First-principles data

crystal; symmetry; system; method; remark; result
WSe3; P-42_1m, tetragonal; biaxial ε∥ = -1.6%, (001) plane; MACE-MPA-0+D3(BJ) (machine-learned potential); doubtful: it relaxed to a cell whose proportions differ from the given one's by over 8%; "energy difference ΔE with respect to the unstrained lattice 1.663 meV atom⁻¹; ⟨σ∥⟩ (tension positive) -0.591 GPa"
Fe2Co3Ni3; Fmmm; -4.5% uniaxial strain along [010], other dimensions held; PET-OMat-S (machine-learned potential); -; "energy difference ΔE with respect to the unstrained lattice 16.56 meV atom⁻¹; tension-positive uniaxial stress -9.912 GPa"